Crystal; Space group; Functional; Volume [Å³ per atom]
NiAgBi4; P4/mmm, tetragonal; PBEsol; 25.9